DFT results

1. trigonal ordered In0.625Al0.375N (P3m1), (0001) plane strained biaxially by -0.8%: PET-OMat-S (machine-learned potential) energy relative to the unstrained cell 1.532 meV/atom, mean in-plane stress, positive in tension -2.266 GPa